At the r²SCAN + T-matrix level, a Sb_{Al} center in B3 AlP (charge-neutral) (remark: not checked against measurements) shows a lowest resonant phonon-scattering frequency, sharp or broad, from the scattering phase shifts of 1.5 THz.
According to PBEsol (partly with r²SCAN force constants) + T-matrix, Pb on Ga's site in wurtzite GaN (P63mc) (charge +1) (remark: not checked against measurements; the defect's scattering is probably a little low; a charged defect's resonance can depend on the cell's size; from a small supercell, whose images affect the defect strongly) has a lowest resonant phonon-scattering frequency, sharp or broad, from the scattering phase shifts of 2.8 THz.
At the HSE06 (partly with r²SCAN force constants) + T-matrix level, an Y_{Ge} center in Ge (charge state +1, Y relaxed off-center) (remark: not checked against measurements; from a small supercell, whose images affect the defect strongly; rough, as an atom is too loosely held to be harmonic) shows a lowest resonant phonon-scattering frequency, sharp or broad, from the scattering phase shifts of 0.88 THz.
At the HSE06 (partly with r²SCAN force constants) + T-matrix level, a Si_{Ga} center in β-Ga₂O₃ (C2/m, #12) (charge state q = +1, on a Ga lattice site with tetrahedral coordination) (remark: not checked against measurements; the defect's scattering is probably a little low; a charged defect's resonance can depend on the cell's size) shows a lowest resonant phonon-scattering frequency, sharp or broad, from the scattering phase shifts of 5.8 THz.
At the HSE06 (partly with r²SCAN force constants) + T-matrix level, an Y_{B} center in zinc blende BAs (charge state +2, Y relaxed off-center) (remark: not checked against measurements; rough, as its electronic state depends on the k-points; the force constants are rough) shows a lowest resonant phonon-scattering frequency, sharp or broad, from the scattering phase shifts of 1.9 THz.
At the PBEsol (partly with r²SCAN force constants) + T-matrix level, a Niᵢ center in zinc blende BP (charge-neutral) (remark: not checked against measurements) shows a lowest resonant phonon-scattering frequency, sharp or broad, from the scattering phase shifts of 3.0 THz.
At the PBEsol (partly with r²SCAN force constants) + T-matrix level, a Sn_{Mg} center in magnesium oxide MgO (charge-neutral) (remark: not checked against measurements) shows a lowest resonant phonon-scattering frequency, sharp or broad, from the scattering phase shifts of 3.7 THz.
At the PBEsol (partly with r²SCAN force constants) + T-matrix level, Sn on Zn's site in wurtzite ZnO (P63mc) (charge +2) (remark: not checked against measurements; the defect's scattering is probably a little low; a charged defect's resonance can depend on the cell's size; the change in the bonds probably reaches beyond the atoms calculated) shows a lowest resonant phonon-scattering frequency, sharp or broad, from the scattering phase shifts of 2.1 THz.